Computed values

- polar orthorhombic (Pca21) Hf0.5Zr0.5O2 with Ti on 6.25% of the cation sites, (001) film at -1% biaxial strain, one quasi-random Hf15Zr15Ti2O64 cell: r2SCAN+rVV10 Bader charge of Ti (average) 2.36 e, Bader charge of Hf (average) 2.73 e, Bader charge of Zr (average) 2.69 e, Bader charge of O (average) -1.34 e
- P21/c HfO2 with 6.25% of the cations replaced by Ti, film constrained in plane to the (001) net of the polar phase, biaxially strained by +3%, own lowest-energy orientation, alloy modeled by one Hf30Ti2O64 SQS: r2SCAN+rVV10 Bader charge of Ti (average) 2.35 e, Bader charge of Hf (average) 2.72 e, Bader charge of O (average) -1.35 e